First-principles data

Task: estimate the optB86b-vdW result for the (0001) surface of Ac3Bi2 in R-3m.
Answer: surface energy 0.6 J/m2